[HSE06 hybrid DFT] Cs2CdO2 (space group I4/mmm): calculated band gap Eg = 2.9 eV
[HSE06 hybrid DFT] W4AlGe (space group I422): calculated band gap Eg = 0.0 eV
[HSE06 hybrid DFT] TiCu2Al (space group Fm-3m), +1.6% biaxial strain in the (001) plane: calculated band gap Eg = 0.0 eV
[HSE06 hybrid DFT] Cs3Au2Br (space group Immm): calculated band gap Eg = 3.1 eV